First-principles data

| compound | symmetry | functional | magnetization M [Bohr magnetons per atom] |
|---|---|---|---|
| LaSBr | Pbca | r²SCAN | 0.0 |
| MnO6Pb2W | Fm-3m | r²SCAN+U | 0.0 |